DFT results

[SevenNet-l3i5 (machine-learned potential)] Sc2GeSiO7 (Cm): incompressibility = 147 GPa
[PET-OMat-S (machine-learned potential)] Ga3As2Sb (Imm2), on the lattice of In3As2Sb: incompressibility = 17 GPa
[PET-OMAD-S+D3(BJ) (machine-learned potential)] ordered Sn0.125Si0.875C (Pm): incompressibility = 208 GPa
[PET-OMat-S (machine-learned potential)] NiCo6Rh (Pm): incompressibility = 153 GPa